First-principles data

At the an optimally tuned hybrid (PBE-based, with a spin-orbit correction) level, K2PbO3 (space group Cmc21) shows an offset of the lowest direct gap above the band gap, calculated with the optimally tuned hybrid of 0.01 eV.

According to an optimally tuned hybrid (PBE-based, with a spin-orbit correction), CsCuO (space group Cmcm) has an offset of the lowest direct gap above the band gap, calculated with the optimally tuned hybrid of 0.02 eV.

At the an optimally tuned hybrid (PBE-based, with a spin-orbit correction) level, Sn2SI2 (space group C2/m) shows an offset of the lowest direct gap above the band gap, calculated with the optimally tuned hybrid of 0.12 eV.

At the an optimally tuned hybrid (PBE-based, with a spin-orbit correction) level, La2O2Te (space group I4/mmm) shows an offset of the lowest direct gap above the band gap, calculated with the optimally tuned hybrid of 0.18 eV.

At the an optimally tuned hybrid (PBE-based) level, orthorhombic BeSiN2 shows an offset of the lowest direct gap above the band gap, calculated with the optimally tuned hybrid of 0.17 eV, a tuned short-range exact-exchange admixture of 29.9 % and a ⟨r²⟩ − ⟨r⟩² of the Wannier function used for tuning of 1.20 Å².

According to an optimally tuned hybrid (PBE-based), Ca5(O2)4Cl2 (space group C2) has an offset of the lowest direct gap above the band gap, calculated with the optimally tuned hybrid of 0.02 eV, a tuned short-range exact-exchange admixture of 38.4 % and a ⟨r²⟩ − ⟨r⟩² of the Wannier function used for tuning of 1.78 Å².

According to an optimally tuned hybrid (PBE-based), K3P (space group P63/mmc) has an offset of the lowest direct gap above the band gap, calculated with the optimally tuned hybrid of 0.06 eV, a tuned short-range exact-exchange admixture of 24.9 % and a ⟨r²⟩ − ⟨r⟩² of the Wannier function used for tuning of 3.64 Å².

According to an optimally tuned hybrid (PBE-based, with a spin-orbit correction), KZnP (space group P63/mmc) has an offset of the lowest direct gap above the band gap, calculated with the optimally tuned hybrid of 0.00 eV.